DFT results

compound; case; theory; remark; binding energy (positive if bound) relative to interstitial F 3.8 Å into the amorphous SiO2, Fermi level at mid-gap of amorphous InGaZnO4 [eV]; binding energy versus interstitial F 3.8 Å into amorphous SiO2, positive if bound, n-type limit with EF at the a-InGaZnO4 CBM [eV]
an O vacancy with added F near the interface of amorphous SiO2 on amorphous InGaZnO4; 0.3 Å into the amorphous SiO2 from interface 1; r2SCAN; "one site in one model; a nearby site is lower; a lower state of another sort isn't counted; not checked against measurements"; 3.38; 3.38